According to PBEsol ΔSCF on r²SCAN+rVV10 geometries, a surface Ga atom (bonded to 3 N, and to O of the adsorbate; 0.1 Å above the adsorbate-free surface's top heavy atom) beside reacted RuO4 (split into O3Ru (on Ga and N) and O (on Ga)) on clean GaN(10-10) surface (surface concentration Γ = 1.01 nm⁻²) (remark: its lab check passed, but had no case like this; its calibration, in a metal, may not carry over; other products may be lower; less sure, as electrons probably drifted into a level that the hole pulls down) has a binding energy Eb of the gallium 2p3/2 level with respect to the vacuum level of the surface without adsorbates (calibrated to one measured line) of 1122.22 eV.